First-principles data

the reaction Si$_2$H$_6$* → 2 SiH$_3$* on Ni/Si-terminated NiSi(111) precovered with 2.6 PF$_3$ per nm² (1.16 nm² of surface per periodic cell) was studied in rev-vdW-DF2 (remark: the surface itself rearranges; the layer rearranges into a higher form than its reference, and a lower one may exist), where its TS bond distance of the cleaving Si–Si bond equals 2.65 Å, its abs(ν$_{imag}$) at the TS, rigid slab equals 162 cm-1, its net adsorbate charge at the transition state from Bader analysis equals 0.13 e and its ΔZPE‡ (forward) equals -0.07 eV.
Within RPBE//r²SCAN+rVV10, the reaction O-H* + Ta(NMe2)5 → O-Ta(NMe2)4* + HNMe2 (first ligand exchange) on hydroxylated β-Ga$_2$O$_3$(010) surface (5.8 terminal OH nm⁻², 5.8 bridging OH nm⁻²) (cell cross-section 1.37 nm² parallel to the surface) (remark: not checked against measurements) is found to have an E$_{ads}$ of the unreacted molecule (negative = bound) of 1.05 eV and an energy change from the separated reactants to the separated products, at the energetically preferred site found of 0.09 eV.
Within HSE06 ΔSCF on r²SCAN+rVV10 geometries, a Cl atom (bonded to Si of the surface) of reacted HCl (split into Cl (on Si) and H (on C)) on clean (11$\bar{2}$0) surface of the 4H polytype of SiC (adsorbed at an areal density of 0.93/nm²) (remark: other products may be lower) is found to have a Cl 2p3/2 binding energy (referenced to the vacuum level of the adsorbate-free surface, calibrated to one measured line) of 204.01 eV.
surface-bound CH$_3$C(CH$_3$)NCHCHN on aluminum-terminated NiAl(100) was studied in rev-vdW-DF2, where its shortest C–Al bond length between adsorbate and surface equals 2.11 Å, its shortest N–Al bond length between adsorbate and surface equals 1.89 Å, its largest C-C bond length inside the adsorbate equals 1.53 Å and its longest C-N bond length in the adsorbate equals 1.50 Å.
Within LC-ωPBE-D3(BJ)/SMD//B3LYP-D4, F⁻-mediated splitting of Ge(SiH$_3$)(OH)F-SiH$_3$ (SiGe model cluster) at its Ge–Si bond under aqueous conditions (3 additional explicit H₂O, etchant at 1 mol L⁻¹, associative reaction path) (remark: this method missed its lab check; no saddle was found, so a constrained structure stands in for it) is found to have a free energy of the Ge–F bond-forming transition state TS1 relative to the isolated reactants at 25 °C of 44.2 kJ/mol.
Within PBEsol, rutile TiO$_2$ with 1 Ti replaced by Sb and 1 O by N in a supercell of 16 formula units (space group Cm, lowest-energy configuration sampled, fully relaxed at zero pressure, a ≤ b in the parent rutile frame) (remark: not checked against measurements; functionals disagree on whether it's polar; the cell is polar, so this may be a frozen ferroelectric's response; undoped rutile TiO2 comes out much too soft; includes local shifts around the defects) is found to have a P$_{ionic}$ from formal oxidation states of 6.4 μC cm⁻².
A C atom (in C2H8N, which has no bond to the surface; bonded to 3 H and N; one of 2 alike) of reacted HNMe2 (turned into C2H8N (with H from the slab, with no bond to the surface)) on α-quartz SiO2(10-10) with 7.6 vicinal silanols per nm² (coverage 0.76 per nm²) was studied in PBEsol ΔSCF on r²SCAN+rVV10 geometries (remark: its lab check passed, but had no case like this; other products may be lower), where its C 1s binding energy (referenced to the vacuum level of the adsorbate-free surface, calibrated to one measured line) equals 292.51 eV.
an O vacancy with added S near the interface of HfO2/SiO2 on Si0.75Ge0.25(001) strained to Si (in amorphous SiO$_2$ on top of Si$_{0.75}$Ge$_{0.25}$(001), 0.1 Å away from their boundary, interface 1) was studied in HISS (remark: one site in one model; not checked against measurements), where its energy required to remove the S atom to a free neutral atom at fixed defect charge 0 equals 3.69 eV, its binding energy with respect to free atomic sulfur (positive if favorable) for a Fermi level at the Si$_{0.75}$Ge$_{0.25}$ valence band edge equals 3.69 eV, its E$_{bind}$(S) (isolated-atom reference, exothermic positive, E$_F$ at midgap of Si$_{0.75}$Ge$_{0.25}$) equals 3.69 eV and its S binding energy E$_b$ (free-atom reference, positive if bound, E$_F$ at the Si$_{0.75}$Ge$_{0.25}$ CBM) equals 3.69 eV.
Within r²SCAN+rVV10, a C atom (bonded to 3 H and Si) of intact adsorbed SiMeCl3 on amorphous HfO$_2$ surface with OH at an areal density of 6.7 nm⁻² (adsorbed at an areal density of 0.84/nm²) (remark: one small patch, and a learned potential made the glass; at best metastable, as a reacted form is lower; a bond of the surface opens) is found to have an internuclear distance of the carbon-hydrogen bond of 1.09 Å, an internuclear distance of the carbon-silicon bond of 1.85 Å and a height along the surface normal, measured from the adsorbate-free slab's topmost heavy atom of 1.2 Å.
interstitial O near the interface of SiO2 on GaN(1-100) (0.5 Å into the amorphous SiO2 from interface 1, bonded to 2 Si at charge 0) was studied in HSE06 (remark: one site in one model; shallow levels aren't counted; the defect moves or rebonds away from this site), where its charge state stable throughout the band gap of GaN equals 0.00 e.
An O atom (neighbours Ga at 1.87 Å (which has 4 O), In at 2.07 Å (5 O), In at 2.24 Å (6 O); 1.81 Å from the defect) at an O vacancy (charge +2; the missing O was bonded to 2 In and 1 Ga; nearest metals Ga at 2.1 Å, In at 2.3 Å, In at 3.2 Å, In at 3.2 Å and Zn at 4.0 Å) in amorphous InGaZnO4 of low density (4.75 g/cm³) (1 eV broadening, energy scale calibrated to ZnO's measured peak) was studied in r²SCAN with half a core hole (remark: such values missed their lab check; a learned potential made the glass; includes a lasting rearrangement of the glass), where its O K-edge absorption threshold (taken at a cross-section of 0.25 Mb) equals 531.48 eV, its centroid energy of the O K-edge absorption spectrum between 528 and 548 eV equals 538.59 eV, its energy of the 1st of 3 peaks in the oxygen K-edge X-ray absorption spectrum equals 533.3 eV, its E$_{peak}$ (O K-edge XAS, 2nd of 3 peaks) equals 535.3 eV and its O K-edge absorption peak energy (3rd of 3 peaks) equals 538.0 eV.
Within HSE06 ΔSCF, an N atom (bonded to 4 Ga at 1.90 to 2.00 Å; 2.5 Å from the defect's centre; 1.6 Å into the GaN from the interface at the Ga face (0001) of GaN) at interstitial H (charge -1; 0.1 Å into the amorphous Al2O3 from the interface at the Ga face (0001) of GaN) in a stack of Al$_2$O$_3$/GaN(0001) stack (remark: atoms' shifts narrowly missed their lab check; one small model of the interface; the glass has partly ordered) is found to have a N 1s binding energy shift referenced to the average in the interior of defect-free GaN of -0.95 eV.
Within HSE06, B$_{Al}$-S$_{N}$ in wurtzite aluminium nitride [P6$_3$mc] (charge 0, spin 1/2, about Cs symmetry, nucleus: B with 3 N at 1.60 to 1.61 Å, part of the defect and with the most spin) (remark: this charge is never the stable one; in a test radical the isotropic part was over 25% off the all-electron value) is found to have a boron-11 hyperfine tensor eigenvalue closest to zero of 56.2 MHz, a boron-11 HFC principal value (second largest in magnitude) of 56.2 MHz, a largest-magnitude principal value of the ¹¹B hyperfine tensor of 156 MHz and a core-polarization contribution to the ¹¹B isotropic hyperfine coupling constant of -45.9 MHz.
a single oxygen vacancy near the interface between (100)-oriented orthorhombic HfO$_2$ and the amorphous SiO$_2$ beneath it (4.5 Å into the orthorhombic HfO2 from interface 2, at a site bonded to 3 Hf, Fermi level at the VBM of orthorhombic HfO2, against O2 molecules) was studied in r2SCAN (remark: one site in one model; not checked against measurements), where its formation energy (q = +2) equals 0.89 eV, its formation energy (q = +1) equals 3.64 eV, its formation energy (q = 0) equals 6.93 eV, its formation energy (q = -1) equals 11.40 eV and its formation energy (q = -2) equals 15.92 eV.
the reaction WO2Cl2* + Si(CH3)3* → WO2Cl* + SiCl(CH3)3* on W(110) was studied in rev-vdW-DF2 (remark: this method missed its lab check; a pose with a barely broken bond is lower; an earlier saddle may be higher), where its transition-state energy relative to the separately adsorbed reactants equals 1.71 eV.
Within r2SCAN, fcc Rh Σ3(112)[1$\bar{1}$0] symmetrical tilt grain boundary with Nb solute (solute coverage of one atom per 0.71 nm²) (remark: not checked against measurements) is found to have a ΔE$_{seg}$,FS from substitutional bulk Rh, solute in as-cleaved position, negative if bound of 0.14 eV.
Within LC-ωPBE-D3(BJ)/SMD//B3LYP-D4 with no outer waters, the aqueous-phase ligand exchange [Sn(H$_3$SiO$_4$)(H$_2$O)$_4$]⁺ + H$_3$SiO$_4$⁻ → [Sn(H$_3$SiO$_4$)$_2$(H$_2$O)$_2$] + 2 H$_2$O (ligand, in any protonation state: silicate) (remark: the same calculation in ωB97M-V/SMD missed its lab check; the method's mean absolute error on like measurements is 10.4 log units) is found to have a log stability constant (log₁₀ K) at 25 °C of 16.8.
manganese ad-atom on a single freestanding sheet of 2H-phase MoS$_2$ was studied in r²SCAN+rVV10 (remark: not checked against measurements), where its ΔH$_f$ for q = 0 with α-Mn as the reservoir equals 2.19 eV.
Within r²SCAN-D4//ωB97X-D3(BJ), the homogeneous gas-phase protolytic reaction between InF$_3$ and HBr producing InBrF$_2$ and HF is found to have an enthalpy change from reactants to products at 298 K of -76.9 kJ/mol.
Ca$_{Al}$-Cu$_{i}$ in corundum (aluminum(III) oxide) (charge +2, spin 1, about C1 symmetry, nucleus: Al with 6 O at 1.80 to 1.99 Å and 1 Cu at 2.27 Å, 2.27 Å from the atom with the most spin) was studied in HSE06 (remark: the isotropic part lacks core polarization), where its a$_{iso}$(²⁷Al) equals -5.88 MHz and its ²⁷Al dipolar hyperfine coupling b (A$_∥$ = a$_{iso}$ + 2b) equals 0.64 MHz.
Within ωB97M-V/SMD//B3LYP-D4 with no outer waters, the aqueous [LaCl$_2$(OH)(H$_2$O)$_4$] complex (distorted pentagonal bipyramidal, singlet) is found to have a La–Cl Wiberg BO of 0.50, a La-OH bond order (Wiberg) of 0.76, a lowest La–H2O bond order (Wiberg) of 0.21 and a largest Wiberg index between lanthanum and any aqua ligand of 0.25.
Within r²SCAN+rVV10, an unsupported 6-cation-layer slab model of the rutile (P42/mnm) GeO$_2$ (101) surface ((2×1) cell, NH-for-O substitution at a coverage of 2 per 46 Å² on each side) (remark: not checked against measurements) is found to have a ⟨M–NH⟩ bond length for surface NH shared by 2 metal centers of 1.81 Å, a mean Bader charge q$_B$ of surface NH species shared by 2 metal centres of -1.02 e, a ⟨M–NH⟩ bond length for surface NH shared by 3 metal centers of 1.95 Å, a mean Bader charge q$_B$ of surface NH species shared by 3 metal centres of -1.02 e, an average bond length d$_{avg}$ of surface O coordinated to 2 metal atoms of 1.76 Å and a mean QTAIM charge of surface O with 2 nearest-neighbour cations of -1.26 e.
Within LAK on r²SCAN geometries, an O atom (bonded to 2 Ga and 1 Zn; 2.96 Å from the defect) at an O vacancy with one H 3.7 Å away (charge -1; as H on metal; the missing O was bonded to 1 Ga and 3 Zn; the metals nearest to the vacant site are Ga at 1.3 Å, Ga at 1.7 Å, Zn at 2.3 Å, Zn at 3.3 Å and Zn at 3.4 Å) in a-InGaZnO (In:Ga:Zn = 1:3:6) (remark: such values missed their lab check; a learned potential made the glass; metals trap two of the electrons, and in HSE06 such forms are almost never as stable as charge +1; the sign means little, as η is near 1) is found to have a ¹⁷O NMR quadrupolar coupling parameter C_Q of 3.00 MHz.
the reaction CH3OH* → CH3O* + H* on Ru(0001) precovered with 1.3 cod per nm² (1.59 nm² cell, cod: 1,5-cyclooctadiene) was studied in r²SCAN+rVV10//rev-vdW-DF2 (remark: the same calculation in rev-vdW-DF2 missed its lab check on clean surfaces' barriers; any barrier to entering the layer is left out), where its apparent activation barrier, referenced to the gas-phase reactant equals -0.12 eV.
polar orthorhombic (Pca21) ZrO2 with Sc on 12.5% of the cation sites and W on 6.25% of the cation sites (stress-free, one quasi-random Zr26Sc4W2O64 cell, uniform polarization reversal with the polar and spacer layers swapping roles) was studied in HSE06 on r²SCAN+rVV10 geometries (remark: not checked against measurements; may be too low, as this method's own top may lie elsewhere; another path to the same state is lower), where its transition-state energy for polarization switching, relative to the initial polar state equals 12.4 meV per formula unit.
Within binary-encounter-Bethe (BEB) theory on G0W0 levels//ωB97X-D3(BJ), gaseous c-C4H2F6 (name: 1,1,2,2,3,3-hexafluorocyclobutane) (remark: not checked against measurements) is found to have a total electron-impact ionization cross section at 200 eV of 12.4 Å², a total electron-impact ionization cross section at 500 eV of 8.18 Å² and a total electron-impact ionization cross section at 1000 eV of 5.20 Å².
interstitial O near the interface of Al2O3 on 4H-SiC(0001) (0.4 Å into the amorphous Al2O3 from interface 2, the C face, (000-1), of 4H-SiC against Al2O3, bonded to 3 Si at charge +2, bonded to 2 Al + 1 C at charge -2) was studied in HSE06 (remark: one site in one model; a metastable level; includes a wider rearrangement of the stack; the defect moves or rebonds away from this site; its depth differs with its charge; this method missed its lab check), where its +2/+1 CTL referenced to the 4H-SiC VBM equals 2.03 eV, its E$_C$ − ε(+2/+1) of 4H-SiC equals 1.11 eV, its +2/+1 trap level above the valence band edge of amorphous Al$_2$O$_3$ equals 4.44 eV, its E$_{CBM}$(a-Al$_2$O$_3$) − ε(+2/+1) equals 0.99 eV, its +1/0 CTL referenced to the 4H-SiC VBM equals 1.37 eV and its E$_C$ − ε(+1/0) of 4H-SiC equals 1.76 eV.
Within r2SCAN, a Ga atom (bonded to 5 O; 3.37 Å from the defect) at an O vacancy (charge +2; the missing O was bonded to 2 Ga and 2 Zn; nearest metals Ga at 2.1 Å, Zn at 2.2 Å, Zn at 2.5 Å, Ga at 2.6 Å and Ga at 3.4 Å) in a-InGaZnO (In:Ga:Zn = 1:2:1) (remark: such values missed their lab check; a learned potential made the glass) is found to have a nuclear quadrupole coupling constant C_Q of ⁷¹Ga of 20.7 MHz and an electric-field-gradient (EFG) asymmetry η of 0.36.
Within rev-vdW-DF2//r²SCAN+rVV10, the reaction HF(g) → HF(surface, split or whole) on (0001) surface of GaN, three quarters of its topmost gallium atoms capped by OH and the remainder by H$_2$O, following adsorption of 1.9 HF per square nanometer (simulation cell with a 1.05 nm² cross-section parallel to the surface) (remark: not checked against measurements; a rebuilt layer, which a real surface needn't reach; the polar slab has an unscreened field; the starting surface has a lower form) is found to have an average ΔE of reaction over the coverage range from zero to the present coverage of -1.41 eV.
Within optB88-vdW//rev-vdW-DF2, the reaction Ir(EtCp)(chd)* → Ir(EtCp)* + chd* on Ir(111) precovered with 5.6 NH per nm² (1.61 nm² cell, chd: 1,3-cyclohexadiene) (remark: the same calculation in rev-vdW-DF2 missed its lab check on clean surfaces' barriers; the layer rearranges into a lower form than its reference; the surface itself rearranges; counts from the reactant's rearranged layer; the top may be too high, as its layer is in a higher form than the reactant's; the search may have missed a lower arrangement of the layer; DFT didn't follow the whole path) is found to have an activation energy from the adsorbed reactant of 2.03 eV.
Within r2SCAN, an O atom (bonded to 3 Ga and 1 Zn; 3.15 Å from the defect) at an O vacancy (charge 0; the missing O was bonded to 1 In and 3 Ga; nearest metals Ga at 1.5 Å, Ga at 2.0 Å, Ga at 2.4 Å, In at 2.5 Å and Ga at 3.2 Å) in amorphous In-Ga-Zn oxide (In:Ga:Zn = 1:4:1) (remark: such values missed their lab check; a learned potential made the glass) is found to have a ¹⁷O NMR quadrupolar coupling parameter C_Q of 2.47 MHz and an electric-field-gradient (EFG) asymmetry η of 0.27.
Within harmonic transition-state theory on optB88-vdW//rev-vdW-DF2, the SiHI$_2$–H bond-breaking step SiH$_2$I$_2$* → SiHI$_2$* + H* on Si-terminated t-WSi$_2$(112) with 9.6 CO nm⁻² preadsorbed (1.24 nm² of surface per periodic cell) (remark: the same calculation in rev-vdW-DF2 missed its lab check on clean surfaces' barriers; the layer has a lower arrangement that the search missed; the surface itself rearranges; counts from the reactant's rearranged layer; the search may have missed a lower arrangement of the layer; may include a further rebuilding of the surface; the layer is metastable; only an estimate, as no saddle converged) is found to have a log10 of the reactive uptake coefficient at 300 °C, excluding site blocking by the layer of -16.6.